First-principles data

[PBEsol] Ca at the Σ5 (001) twist grain boundary in bcc Mo, one solute atom per 0.99 nm² (remark: only its sign in r2SCAN was checked against measurements): Rice-Wang strengthening energy per solute atom (positive = strengthening, negative = embrittling), solute in its most stable site on either fracture surface = -3.60 eV